Computed values

vdW-DF3-opt2 predicts that gallium-site zinc (site 1 of 4) in Ga4N2PAs in Pm (1 in 16) (remark: doubtful: it includes the strain energy of another functional's geometry) has a ΔE_sub of 0.30 eV.

mBEEF predicts that copper-site lead in wurtz-stannite MgCu2SiS4 (1 in 8) (remark: doubtful: it includes the strain energy of another functional's geometry) has a ΔE_sub of 2.57 eV.